* AuSb (Pnma), (010) surface, 7.6 Å film: r²SCAN (remark: doubtful) surface energy γ 0.64 J m⁻²
* (112̄0) intermetallic Sc₄PtNi₂Au surface (R3̄m, rhombohedral), 6.8 Å thick film: GGA-PBEsol surface energy γ 1.36 J m⁻²
* (110) Ga₂MgGeO₆ surface (C2/c, monoclinic), 12.9 Å thick film: LDA (remark: doubtful: it includes the strain energy of another functional's geometry) surface energy γ 1.24 J m⁻²
* (010) intermetallic Au₂ZnAl₂ surface (Pmmn, orthorhombic), 10.8 Å thick film: r²SCAN+rVV10+SOC (remark: doubtful: it includes the strain energy of another functional's geometry) surface energy γ 1.29 J m⁻²
* RbScS2 (R-3m), (11-20) surface, 11.4 Å film: HISS (remark: doubtful: it includes the strain energy of another functional's geometry) surface energy γ 0.55 J m⁻²
* scandium zirconium nitride (Sc₂Zr₃N₄) (P3̄m1, trigonal), (101̄0)-oriented surface, 8.3 Å thick film: r²SCAN surface energy γ 2.60 J m⁻²
* (112̄0) intermetallic Ti₂NbAl₃ surface (P3̄m1, trigonal), 9.0 Å thick film: optB88-vdW (remark: doubtful: it includes the strain energy of another functional's geometry) surface energy γ 1.71 J m⁻²
* (001) intermetallic Ni₄InSn₆ surface (I4̄2m, tetragonal), 14.1 Å thick film: SCAN+rVV10 (remark: doubtful: it includes the strain energy of another functional's geometry) surface energy γ 0.66 J m⁻²
* V2Al3 (P4/m), (110) surface, 8.5 Å film: HSE (remark: doubtful: it includes the strain energy of another functional's geometry) surface energy γ 2.30 J m⁻²
* (101) intermetallic PtPd₂Al surface (I4/mcm, tetragonal), 8.9 Å thick film: r²SCAN surface energy γ 1.63 J m⁻²
* strontium nickel copper silicide (SrNiCuSi) (R3m, rhombohedral), (112̄0)-oriented surface, 6.1 Å thick film: HSE (remark: doubtful: it includes the strain energy of another functional's geometry) surface energy γ 1.17 J m⁻²
* Pd2NiSn4 (R-3m), (11-20) surface, 10.5 Å film: LDA (remark: doubtful: it includes the strain energy of another functional's geometry) surface energy γ 1.18 J m⁻²
* barium indium germanide (Ba₃In₂Ge₄) (C2/m, monoclinic), (001)-oriented surface, 17.4 Å thick film: LDA (remark: doubtful: it includes the strain energy of another functional's geometry) surface energy γ 0.62 J m⁻²
* (101̄0) intermetallic Nb₄V₂Mo₃ surface (P3̄m1, trigonal), 3.9 Å thick film: PET-OMat-S (machine-learned potential) surface energy γ 2.47 J m⁻²
* (101) intermetallic Ir₂Rh surface (P4/mmm, tetragonal), 10.5 Å thick film: r²SCAN surface energy γ 2.78 J m⁻²
* Sc3AsTe3 (P21/m), (010) surface, 7.9 Å film: GGA-PBEsol surface energy γ 0.78 J m⁻²
* Ru2IrSi3 (P4/mmm), (110) surface, 10.4 Å film: r²SCAN+SOC surface energy γ 0.88 J m⁻²
* (110) intermetallic WCr₈ surface (I4/mmm, tetragonal), 12.1 Å thick film: r²SCAN+rVV10 (remark: doubtful: it includes the strain energy of another functional's geometry) surface energy γ 3.92 J m⁻²
* (100) intermetallic Fe₃Ni surface (Immm, orthorhombic), 8.6 Å thick film: EAM (force field) surface energy γ 1.84 J m⁻²
* (010) AuCsClF₂ surface (C2/m, monoclinic), 9.8 Å thick film: HSEsol (remark: doubtful: it includes the strain energy of another functional's geometry) surface energy γ 0.13 J m⁻²
* (0001) Co surface (P6/mmm, hexagonal), 3.2 Å thick film: HSE (remark: doubtful: it includes the strain energy of another functional's geometry) surface energy γ 1.61 J m⁻² [experiment: Co (Fm-3m): mean surface energy = 1.95 J/m² (solid at melting point)]
* (110) intermetallic Mg₂AuAg surface (Fm3̄m, cubic), 13.9 Å thick film: r²SCAN+D3(BJ)-ATM+SOC surface energy γ 1.12 J m⁻²
* (110) C49-TiSi₂ surface, 6.8 Å thick film: HSE12s (remark: doubtful: it includes the strain energy of another functional's geometry) surface energy γ 2.13 J m⁻²
* magnesium silver gallium selenide (Mg₂AgGaSe₄) (I4̄2m, tetragonal), (100)-oriented surface, 11.9 Å thick film: r²SCAN surface energy γ 0.75 J m⁻²